DFT results

Task: estimate the DD-PBE0 on r2SCAN geometries result for an extra Ru atom in OSG (SiCOH) in which one quarter of the bridges are CH2 (+3 charge state, Fermi level at the middle of the gap, averaged over supercells using the most stable site in each) (remark: not checked against measurements; the glass is a bond-switching model; charge or spin leaves the guest in some cells; an electronic state is unsure).
Answer: E_sol (ref. free Ru atom) 5.14 eV

Q: What does r2SCAN+rVV10//rev-vdW-DF2 give for the reaction AlH(CH3)Cl* → AlH(CH3)* + Cl* on Al-terminated θ-CuAl2(001) (remark: this method puts whole depositions too far uphill)?
A: The reaction energy E_rxn, non-interacting separate adsorbates is 0.29 eV.

Q: What does r2SCAN+rVV10 give for the etch step (*Si)2(*SiH)Si(OH) + H2O(g) + NH3(g) → (*Si)(*SiH)Si(OH)2 + *SiH + NH3(g) (H2O breaking the Si-Si back bond, with NH3 as the proton's relay) on Si(100)-(2×1), with one H on each dimer atom (1.18 nm² cell) (remark: the saddle covers only a later part of the step)?
A: The dipole change Δμ per cell along the outward surface normal (TS minus starting surface) is 0.31 e Å, the Hirshfeld charge at the saddle point on the O atom taking part in the reaction is -0.28 e and the Hirshfeld charge at the saddle point on the N atom taking part in the reaction is -0.14 e.

Task: estimate the PBEsol result for the N interstitial at a ⟨100⟩ edge dislocation in Mo in Im-3m, No. 229 (slip vector ⟨100⟩ on (011), line sense along ⟨011⟩, one defect per 8.9 Å of dislocation length).
Answer: bulk value of the shortest N bond length 1.94 Å and Löwdin partial charge of N in bulk material -0.64 e

Task: estimate the r2SCAN-D4//ωB97X-D3(BJ) result for the gas-phase dissociative ionization e⁻ + Rh(iPr-amd)(CO) → Rh(iPr-amd)⁺ + CO + 2 e⁻ (iPr-amd: N,N'-diisopropylacetamidinato) (remark: not checked against measurements).
Answer: thermochemical threshold at 0 K 8.66 eV

Task: estimate the RPBE ΔSCF on r2SCAN+rVV10 geometries result for a Mo atom (bonded to 5 Cl, and to 3 Ru of the surface) of intact adsorbed MoCl5 on bare (0001)-oriented ruthenium surface (adsorption density 0.99 nm⁻²) (remark: its lab check passed, but had no case like this; its calibration, in a metal, may not carry over; about the mean of a spin-split line; less sure for a transition metal in a compound).
Answer: Mo 3d5/2 XPS peak position on a Fermi-referenced binding-energy scale calibrated with one measured line 228.34 eV

Task: estimate the r2SCAN + T-matrix and Boltzmann transport result for Co_Al in wurtzite AlN in P6_3mc, No. 186 (neutral defect with 4 unpaired electrons, concentration 1 × 10²⁰ cm⁻³, directionally averaged) (remark: this method missed its lab check; leaves out scattering by the defect's spin or reorientation).
Answer: lattice thermal conductivity κL at 300 K for a boundary mean free path of 20 nm 29.8 W m-1 K-1, lattice thermal conductivity κL at 300 K for a boundary mean free path of 100 nm 62.6 W m-1 K-1 and lattice thermal conductivity κL at 300 K for a boundary mean free path of 1000 nm 106 W m-1 K-1

Q: What does PBE0-D3(BJ)//ωB97X-D3(BJ) give for the NH2⁻ + MoF fragmentation channel in DEA to gaseous MoF(NH2) (remark: not checked against measurements)?
A: The thermochemical threshold at 0 K is 2.89 eV.